DFT results

Sc2C (scandium carbide) [#166], (0001) face by r²SCAN -> E_surf 1.08 J/m²
full-Heusler Ni2ZrIn by r²SCAN -> ρ 8.70 g/cm³, decomposition energy (negative if stable) -7 meV per atom, density of states at the Fermi level 0.80 per eV per atom
Zr7ReO16 (zirconium rhenium oxide) [#1] by r²SCAN -> bulk modulus 151 GPa
CdIn2GeN4 [Pmn21] by HSE -> computed direct band gap 1.44 eV
TaTeCl9 [#15], hafnium substituting for tantalum (Hf_Ta) by r2SCAN+rVV10, against HSE06's band edges -> acceptor transition level relative to the valence band maximum 1.64 eV, distance of the deepest charge transition level from the closer band edge 1.64 eV
SbAs3Te6 [#11], spin-unpolarized by r2SCAN+rVV10 -> computed direct band gap 0.47 eV
chalcopyrite CdSnP2 [#122] by r2SCAN+rVV10 -> ρ 4.83 g/cm³, decomposition energy (negative if stable) -31 meV per atom, cohesive energy of the solid 3.13 eV per atom; vs experiment: density = 4.86 g/cm³ (chalcopyrite, from lattice constants)
Ge2SiSe6 [#122] by DD-r2SCANH with spin-orbit coupling -> computed energy band gap 2.75 eV
Rb2SrBr4 (rubidium strontium bromide) [#55], (101) face by r2SCAN+rVV10 -> E_surf 0.29 J/m²
Sc4Ni3Ir [Pmmm] by r²SCAN -> net magnetization 0.00 μB per atom
KHoO2 (potassium holmium oxide) [#166], fluorine substituting for oxygen (F_O) by a hydrogen-like model (on r2SCAN's band mass) (remark: a hydrogen-like estimate; 4f levels left out) -> HSE06-calculated depth ΔE of the deepest defect level from the closer of Ec and Ev 0.05 eV, impurity donor depth below the bottom of the conduction band with the HSE06 hybrid functional 0.05 eV
GdAl4 [Imma], (013) surface by r²SCAN -> E_surf 1.17 J/m²
K3Ca2F7 (potassium calcium fluoride) [#139], (101) face by r2SCAN+rVV10 (remark: perhaps lowered by a distortion) -> E_surf 0.42 J/m²
BaCaI4 (barium calcium iodide) [#13] by HSE -> computed energy band gap 4.76 eV
Ba17SrCr12S36 (barium strontium chromium sulfide) [#5], (310) face by r²SCAN -> E_surf 0.61 J/m²
intermetallic SrPr4Sn15 [#123] by r²SCAN -> ρ 7.35 g/cm³, decomposition energy (negative if stable) 46 meV per atom, density of states at the Fermi level 0.53 per eV per atom
Rb2LiMoCl6 (rubidium lithium molybdenum chloride) [#225] by r2SCAN+U+rVV10 -> ρ 3.25 g/cm³, decomposition energy (negative if stable) -20 meV per atom
NbSiO4 [#141], oxygen self-interstitial (O_i) by r²SCAN -> volume occupied by a single inserted O atom -9.1 Å^3, difference in total cell magnetic moment (with minus without one interstitial O atom) 1.33 Bohr magnetons
BiAlO3 (bismuth aluminum oxide) [#54], neutral vacant oxygen site (Va_O) by r²SCAN -> change in net magnetic moment per vacancy 0.00 Bohr magnetons
CaRuO4 (calcium ruthenium oxide) [#88] by r²SCAN -> computed energy band gap 0.75 eV
intermetallic ScIr2Sn2 [#59] by r2SCAN+rVV10 -> net magnetization 0.00 μB per atom
ZrNiSi (zirconium nickel silicide) [#62] by r²SCAN -> E_surf for the lowest-energy termination of the most easily formed face 2.08 J/m², WF of the most easily formed facet in its most stable termination 3.41 eV
intermetallic La23AgAl72 [#187] by GGA-PBEsol -> formation energy -0.40 eV per atom
Ga3AsSe3 [#8] by r2SCAN+rVV10 -> cell volume per atom 24.1 Å3/atom
TiNbB3 (titanium niobium boride) [#63], (170) face by r²SCAN -> E_surf 3.26 J/m²
Cd2P2Se6 [R-3] by r2SCAN+rVV10 -> ρ 5.09 g/cm³, decomposition energy (negative if stable) -88 meV per atom, cohesive energy of the solid 3.01 eV per atom; vs experiment: density = 5.12 g/cm³ (rhombohedral, experimental density)
FeCoSi2 (iron cobalt silicide) [#4], (021) face by r²SCAN -> E_surf 2.23 J/m²
CuCdGaS3 (copper cadmium gallium sulfide) [#9] by r2SCAN+rVV10 -> computed energy band gap 0.78 eV
K2Mo3O10 (potassium molybdenum oxide) [#15] by HSE -> computed energy band gap 5.03 eV
intermetallic Hf3Co [#63], dilute Cu dopant by r²SCAN -> enthalpy of solution of Cu -0.29 eV, enthalpy of solution of Cu at saturation 0.17 eV, V(cell with one Cu solute) − V(pristine cell) 1.4 Å^3, enthalpy of solution at saturation relative to that from the pure element 0.46 eV
Ag16Cu8AuP7Se32 [#1] by r²SCAN -> ρ 5.85 g/cm³, decomposition energy (negative if stable) 34 meV per atom, cohesive energy of the solid 3.04 eV per atom
intermetallic HfRh3 [#221] by r²SCAN -> modulus of rigidity 126 GPa, Young's modulus E 321 GPa